Relaxed structures from a DFT study of HBr adsorbed on GaN(0001), with three F for every four top Ga atoms

They can include metastable forms and reference structures, such as a clean host or a free molecule. Learned potentials proposed many of the starting structures, and made any amorphous part.

A slab (BrF9Ga48H10N48), relaxed in r2SCAN+rVV10 with the first 57 atoms held:
116
Lattice="11.0056 0 0 -5.5028 9.5311 0 0 0 28" pbc="T T F"
H 1.827 0.012 5
H -0.903 1.589 5
H 1.827 3.165 5
H 7.33 3.189 5
H 4.599 4.766 5
H 7.33 6.342 5
H 1.827 6.366 5
H -0.903 7.943 5
H 1.827 9.519 5
N 7.339 0.003 6.02
N 4.586 1.589 5.953
N 10.085 1.589 6.02
N 1.836 3.18 6.02
N 7.339 3.174 6.02
N -0.917 4.766 5.953
N 4.582 4.766 6.02
N -3.667 6.357 6.02
N 1.836 6.351 6.02
N -0.921 7.943 6.02
N 4.586 7.943 5.953
N -3.667 9.528 6.02
Ga 3.708 0.068 6.603
Ga 0.917 1.589 6.64
Ga 6.341 1.589 6.603
Ga 3.708 3.109 6.603
Ga -1.795 3.245 6.603
Ga 0.839 4.766 6.603
Ga 6.42 4.766 6.64
Ga -1.795 6.286 6.603
Ga 3.708 6.422 6.603
Ga 0.917 7.943 6.64
Ga 6.341 7.943 6.603
Ga 3.708 9.463 6.603
N 3.668 0 8.559
N 9.171 0 8.559
N 0.917 1.589 8.559
N 6.42 1.589 8.559
N -1.834 3.177 8.559
N 3.668 3.177 8.559
N 0.917 4.766 8.559
N 6.42 4.766 8.559
N -1.834 6.354 8.559
N 3.668 6.354 8.559
N -4.586 7.943 8.559
N 0.917 7.943 8.559
Ga 1.834 0 9.197
Ga 7.337 0 9.197
Ga -0.917 1.589 9.197
Ga 4.586 1.589 9.197
Ga 1.834 3.177 9.197
Ga 7.337 3.177 9.197
Ga -0.917 4.766 9.197
Ga 4.586 4.766 9.197
Ga -3.668 6.354 9.197
Ga 1.834 6.354 9.197
Ga -0.917 7.943 9.197
Ga 4.586 7.943 9.197
N 4.615 1.583 11.09
N 1.821 3.16 11.138
N 7.335 3.213 11.126
N 4.564 4.776 11.113
N -3.664 6.382 11.14
N -0.909 7.929 11.114
N 1.824 0.013 11.15
N 10.077 1.579 11.182
N -0.912 4.744 11.153
N 1.837 6.347 11.152
N 4.596 7.939 11.19
N 1.834 9.525 11.15
Ga 3.689 0.01 11.718
Ga 3.682 3.151 11.716
Ga 6.389 4.804 11.748
Ga 0.912 1.589 11.846
Ga 6.43 1.618 11.757
Ga 9.145 3.171 11.816
Ga 0.928 4.751 11.801
Ga -1.823 6.348 11.762
Ga 3.667 6.344 11.832
Ga 0.907 7.929 11.786
Ga 3.654 9.516 11.844
Ga -4.566 7.96 11.855
N 3.756 0.021 13.598
N 3.714 3.082 13.595
N 6.32 4.889 13.646
N 6.468 1.681 13.675
N -1.785 6.334 13.702
N 0.887 7.907 13.734
N 0.907 1.591 13.831
N 9.095 3.18 13.803
N 0.926 4.721 13.77
N 3.656 6.316 13.806
N 3.603 9.497 13.844
N -4.522 7.986 13.86
Ga 7.194 0.032 14.291
Ga -0.928 4.735 14.279
Ga -0.972 7.982 14.341
Ga 2.021 0.054 14.408
Ga 4.64 1.563 14.412
Ga 10.047 1.578 14.423
Ga 1.972 3.152 14.375
Ga 7.203 3.354 14.368
Ga 4.512 4.634 14.364
Ga -3.601 6.337 14.387
Ga 1.825 6.328 14.418
Ga 4.603 7.914 14.431
F 5.735 0.231 15.649
F 2.917 1.389 15.642
F 5.559 3.286 15.611
F 2.881 4.249 15.699
F 7.793 5.05 15.73
F -2.329 8.053 15.696
F 9.978 1.649 16.186
F -0.606 4.609 16.242
F 4.69 7.694 16.184
H 0.046 5.309 16.561
Br 1.312 6.748 16.731

A slab (BrF9Ga48H10N48), relaxed in r2SCAN+rVV10 with the first 57 atoms held:
116
Lattice="11.0056 0 0 -5.5028 9.5311 0 0 0 28" pbc="T T F"
H 1.827 0.012 5
H -0.903 1.589 5
H 1.827 3.165 5
H 7.33 3.189 5
H 4.599 4.766 5
H 7.33 6.342 5
H 1.827 6.366 5
H -0.903 7.943 5
H 1.827 9.519 5
N 7.339 0.003 6.02
N 4.586 1.589 5.953
N 10.085 1.589 6.02
N 1.836 3.18 6.02
N 7.339 3.174 6.02
N -0.917 4.766 5.953
N 4.582 4.766 6.02
N -3.667 6.357 6.02
N 1.836 6.351 6.02
N -0.921 7.943 6.02
N 4.586 7.943 5.953
N -3.667 9.528 6.02
Ga 3.708 0.068 6.603
Ga 0.917 1.589 6.64
Ga 6.341 1.589 6.603
Ga 3.708 3.109 6.603
Ga -1.795 3.245 6.603
Ga 0.839 4.766 6.603
Ga 6.42 4.766 6.64
Ga -1.795 6.286 6.603
Ga 3.708 6.422 6.603
Ga 0.917 7.943 6.64
Ga 6.341 7.943 6.603
Ga 3.708 9.463 6.603
N 3.668 0 8.559
N 9.171 0 8.559
N 0.917 1.589 8.559
N 6.42 1.589 8.559
N -1.834 3.177 8.559
N 3.668 3.177 8.559
N 0.917 4.766 8.559
N 6.42 4.766 8.559
N -1.834 6.354 8.559
N 3.668 6.354 8.559
N -4.586 7.943 8.559
N 0.917 7.943 8.559
Ga 1.834 0 9.197
Ga 7.337 0 9.197
Ga -0.917 1.589 9.197
Ga 4.586 1.589 9.197
Ga 1.834 3.177 9.197
Ga 7.337 3.177 9.197
Ga -0.917 4.766 9.197
Ga 4.586 4.766 9.197
Ga -3.668 6.354 9.197
Ga 1.834 6.354 9.197
Ga -0.917 7.943 9.197
Ga 4.586 7.943 9.197
N 4.617 1.593 11.102
N 1.814 3.149 11.118
N -0.931 4.753 11.126
N 4.582 4.79 11.122
N 7.322 6.365 11.131
N -0.897 7.936 11.11
N 1.833 0.005 11.153
N 7.334 -0.001 11.163
N -0.914 1.593 11.186
N 7.334 3.181 11.153
N 1.838 6.351 11.151
N 4.588 7.937 11.181
Ga 3.7 0.008 11.719
Ga 3.67 3.175 11.681
Ga 0.907 4.747 11.741
Ga -1.839 6.359 11.725
Ga 0.927 1.578 11.847
Ga 6.421 1.598 11.832
Ga 9.153 3.191 11.828
Ga 6.409 4.774 11.787
Ga 3.663 6.347 11.841
Ga -4.574 7.949 11.84
Ga 0.916 7.934 11.811
Ga 3.664 9.525 11.822
N 3.789 0.023 13.607
N 3.657 3.164 13.55
N -1.837 6.367 13.632
N 0.88 4.698 13.656
N 6.371 4.812 13.704
N 6.414 1.613 13.802
N 9.133 3.219 13.819
N 3.637 6.325 13.849
N 0.902 7.904 13.77
N -4.54 7.972 13.818
N 3.661 9.529 13.788
N 0.948 1.567 13.874
Ga 10.081 1.599 14.341
Ga 4.537 1.667 14.335
Ga 1.925 3.197 14.334
Ga -0.931 4.835 14.313
Ga -0.979 7.931 14.321
Ga 4.537 4.655 14.364
Ga -3.628 6.343 14.372
Ga 1.761 6.254 14.392
Ga 4.605 7.937 14.42
Ga -3.45 9.523 14.436
Ga 1.803 9.519 14.395
Ga 7.238 3.259 14.488
F 3.069 1.458 15.64
F 5.274 3.394 15.644
F 2.623 4.354 15.677
F -2.465 8.225 15.66
F 7.857 5.372 15.844
F 1.6 9.386 16.148
F 9.88 1.779 16.186
F 4.721 7.847 16.179
F 7.755 2.682 16.282
Br 0.046 6.073 16.344
H 8.713 2.257 16.354

A slab (BrF9Ga48H10N48), relaxed in r2SCAN+rVV10 with the first 57 atoms held:
116
Lattice="11.0056 0 0 -5.5028 9.5311 0 0 0 28" pbc="T T F"
H 1.827 0.012 5
H -0.903 1.589 5
H 1.827 3.165 5
H 7.33 3.189 5
H 4.599 4.766 5
H 7.33 6.342 5
H 1.827 6.366 5
H -0.903 7.943 5
H 1.827 9.519 5
N 7.339 0.003 6.02
N 4.586 1.589 5.953
N 10.085 1.589 6.02
N 1.836 3.18 6.02
N 7.339 3.174 6.02
N -0.917 4.766 5.953
N 4.582 4.766 6.02
N -3.667 6.357 6.02
N 1.836 6.351 6.02
N -0.921 7.943 6.02
N 4.586 7.943 5.953
N -3.667 9.528 6.02
Ga 3.708 0.068 6.603
Ga 0.917 1.589 6.64
Ga 6.341 1.589 6.603
Ga 3.708 3.109 6.603
Ga -1.795 3.245 6.603
Ga 0.839 4.766 6.603
Ga 6.42 4.766 6.64
Ga -1.795 6.286 6.603
Ga 3.708 6.422 6.603
Ga 0.917 7.943 6.64
Ga 6.341 7.943 6.603
Ga 3.708 9.463 6.603
N 3.668 0 8.559
N 9.171 0 8.559
N 0.917 1.589 8.559
N 6.42 1.589 8.559
N -1.834 3.177 8.559
N 3.668 3.177 8.559
N 0.917 4.766 8.559
N 6.42 4.766 8.559
N -1.834 6.354 8.559
N 3.668 6.354 8.559
N -4.586 7.943 8.559
N 0.917 7.943 8.559
Ga 1.834 0 9.197
Ga 7.337 0 9.197
Ga -0.917 1.589 9.197
Ga 4.586 1.589 9.197
Ga 1.834 3.177 9.197
Ga 7.337 3.177 9.197
Ga -0.917 4.766 9.197
Ga 4.586 4.766 9.197
Ga -3.668 6.354 9.197
Ga 1.834 6.354 9.197
Ga -0.917 7.943 9.197
Ga 4.586 7.943 9.197
N 7.332 0.021 11.134
N 4.563 1.6 11.112
N 10.088 1.565 11.139
N 7.341 3.21 11.134
N -0.906 4.754 11.12
N -0.884 7.939 11.096
N -3.681 9.517 11.129
N 1.835 3.17 11.154
N 4.597 4.763 11.185
N 1.833 6.357 11.159
N 7.331 6.361 11.152
N 4.574 7.936 11.18
Ga 6.394 1.623 11.736
Ga -1.811 6.363 11.72
Ga -1.825 9.511 11.709
Ga 0.916 1.569 11.785
Ga -1.823 3.167 11.752
Ga 3.669 3.167 11.825
Ga 0.911 4.76 11.796
Ga 3.657 6.344 11.841
Ga 6.416 7.943 11.834
Ga 0.925 7.968 11.799
Ga 3.643 9.527 11.822
Ga 6.439 4.781 11.856
N 6.324 1.714 13.629
N -1.742 6.374 13.611
N -1.805 9.457 13.59
N 0.903 1.536 13.728
N -1.788 3.15 13.682
N 0.942 8.016 13.74
N 9.095 0.003 13.805
N 3.657 3.142 13.807
N 0.895 4.738 13.759
N 3.628 6.327 13.827
N -4.585 7.944 13.815
N 6.481 4.806 13.859
Ga 10.067 1.561 14.325
Ga 1.816 3.124 14.344
Ga -0.983 4.782 14.32
Ga 7.206 0.189 14.389
Ga 4.52 1.467 14.367
Ga 7.411 3.155 14.371
Ga 4.606 4.743 14.428
Ga -3.491 6.405 14.408
Ga 1.76 6.378 14.379
Ga -0.911 7.949 14.392
Ga 4.559 7.941 14.414
Ga -3.556 9.524 14.36
F 5.501 0.24 15.627
F -2.593 7.741 15.643
F 2.797 1.097 15.686
F 7.822 1.801 15.691
F -2.372 4.837 15.673
F -0.501 1.767 16.177
F 1.245 3.226 16.155
F 4.634 4.533 16.182
F 4.55 8.041 16.176
H 0.382 2.46 16.286
Br 0.531 6.517 16.459

A slab (F9Ga48H9N48), relaxed in r2SCAN+rVV10 with the first 57 atoms held:
114
Lattice="11.0056 0 0 -5.5028 9.5311 0 0 0 28" pbc="T T F"
H 1.827 0.012 5
H -0.903 1.589 5
H 1.827 3.165 5
H 7.33 3.189 5
H 4.599 4.766 5
H 7.33 6.342 5
H 1.827 6.366 5
H -0.903 7.943 5
H 1.827 9.519 5
N 7.339 0.003 6.02
N 4.586 1.589 5.953
N 10.085 1.589 6.02
N 1.836 3.18 6.02
N 7.339 3.174 6.02
N -0.917 4.766 5.953
N 4.582 4.766 6.02
N -3.667 6.357 6.02
N 1.836 6.351 6.02
N -0.921 7.943 6.02
N 4.586 7.943 5.953
N -3.667 9.528 6.02
Ga 3.708 0.068 6.603
Ga 0.917 1.589 6.64
Ga 6.341 1.589 6.603
Ga 3.708 3.109 6.603
Ga -1.795 3.245 6.603
Ga 0.839 4.766 6.603
Ga 6.42 4.766 6.64
Ga -1.795 6.286 6.603
Ga 3.708 6.422 6.603
Ga 0.917 7.943 6.64
Ga 6.341 7.943 6.603
Ga 3.708 9.463 6.603
N 3.668 0 8.559
N 9.171 0 8.559
N 0.917 1.589 8.559
N 6.42 1.589 8.559
N -1.834 3.177 8.559
N 3.668 3.177 8.559
N 0.917 4.766 8.559
N 6.42 4.766 8.559
N -1.834 6.354 8.559
N 3.668 6.354 8.559
N -4.586 7.943 8.559
N 0.917 7.943 8.559
Ga 1.834 0 9.197
Ga 7.337 0 9.197
Ga -0.917 1.589 9.197
Ga 4.586 1.589 9.197
Ga 1.834 3.177 9.197
Ga 7.337 3.177 9.197
Ga -0.917 4.766 9.197
Ga 4.586 4.766 9.197
Ga -3.668 6.354 9.197
Ga 1.834 6.354 9.197
Ga -0.917 7.943 9.197
Ga 4.586 7.943 9.197
N 4.568 1.61 11.111
N 10.06 1.565 11.121
N 1.816 3.172 11.14
N 7.327 3.205 11.109
N -0.895 4.755 11.121
N -3.659 6.365 11.141
N -0.879 7.958 11.121
N -3.671 9.51 11.12
N 4.592 4.759 11.173
N 1.839 6.353 11.194
N 4.586 7.937 11.196
N 1.833 9.53 11.156
Ga 3.678 0.011 11.729
Ga 0.892 1.561 11.723
Ga 6.404 1.617 11.731
Ga 9.159 3.175 11.727
Ga -1.797 6.362 11.717
Ga 3.641 3.166 11.806
Ga 0.914 4.752 11.837
Ga 6.443 4.784 11.813
Ga -4.572 7.938 11.838
Ga 3.679 6.338 11.859
Ga 0.928 7.955 11.856
Ga 3.653 9.528 11.851
N 3.691 0.033 13.631
N 0.834 1.481 13.615
N 6.358 1.697 13.616
N 9.133 3.175 13.629
N -1.7 6.373 13.61
N 3.575 3.145 13.769
N 0.896 4.708 13.833
N 6.495 4.83 13.776
N -4.524 7.933 13.834
N 9.127 0.005 13.853
N 3.703 6.295 13.86
N 0.936 7.982 13.856
Ga 1.913 0.043 14.314
Ga 10.048 1.657 14.34
Ga -0.993 4.72 14.311
Ga -0.956 8.011 14.338
Ga 7.23 0.185 14.424
Ga 4.588 1.581 14.391
Ga 1.709 3 14.383
Ga 7.346 3.17 14.389
Ga 4.653 4.646 14.352
Ga 1.83 6.33 14.437
Ga -3.45 6.375 14.384
Ga 4.609 7.936 14.435
F 2.46 1.415 15.644
F -2.448 4.935 15.645
F 5.483 0.354 15.664
F 7.962 1.786 15.664
F -0.075 2.777 15.667
F 5.296 3.514 15.743
F -2.367 7.806 15.667
F 1.682 6.241 16.196
F 4.757 8.028 16.194
